Computed values

compound	theory	calculated smallest direct gap [eV]	crystal density [g/cm^3]	E_hull (compound itself excluded from the hull) [meV atom⁻¹]
monoclinic CaSi2O5	hybrid DFT (HSE06)	7.18	3.64	89